Computed values

Q: What does HSE06 give for KMgPCl6 in P312 (+3.6% biaxial strain in the (10-10) plane, other dimensions held)?
A: The theoretical direct gap E_g,dir is 4.218 eV.